Simulation summary

Ba2Al4AsP3 (P21), -1.5% uniaxial strain along [100] by PBE+D4 (remark: doubtful: the k-points may have missed a band edge, or a crossing of bands) -> CBM effective mass 0.50 m_e
Ba3ZrTi2O9 (P-3m1), +3% shear strain between [0001] and [1-100] by GGA-PBEsol -> CBM effective mass 0.60 m_e
LaBiAl2O6 (P-3m1) by GGA-PBEsol -> CBM effective mass 0.45 m_e
NaAgCl2 (P4/mmm) by GGA-PBEsol -> CBM effective mass 0.29 m_e
Ruddlesden–Popper Li2SrNb2O7 (I4/mmm), +3% biaxial strain in the (001) plane by GGA-PBEsol (remark: doubtful: the differences between the cells may be largely numerical noise or rounding) -> CBM effective mass 0.43 m_e
Li2VNbO6 (R-3) by GGA-PBEsol (remark: doubtful) -> CBM effective mass 0.54 m_e
Cs2AgTaS4 (Fddd) by AM05 (remark: doubtful) -> CBM effective mass 2.81 m_e
Sc3Ga2Al3N8 (Cm) by SCAN -> CBM effective mass 0.70 m_e
Pb6S3SeTe2 (C2/m) by GGA-PBE (remark: doubtful) -> CBM effective mass 0.15 m_e
Mg2SnSe3 (Immm) by GGA-PBEsol -> CBM effective mass 0.31 m_e
NaLaSn2O6 (P4/mmm) by LAK -> CBM effective mass 0.26 m_e
SrCdHf2O6 (Fm-3m) by SCAN (remark: doubtful: the gap is so narrow that the bands may be inverted) -> CBM effective mass 0.19 m_e
InAlO3 (R3c) by GGA-PBEsol -> CBM effective mass 0.29 m_e
realgar (arsenic(II) sulfide) by LDA -> CBM effective mass 0.79 m_e
ordered AlTe0.5Se0.5, atomically thin sheet by LDA -> CBM effective mass 0.39 m_e
PbCd2I6 (R3m) by r2SCAN+D3(BJ) -> CBM effective mass 0.45 m_e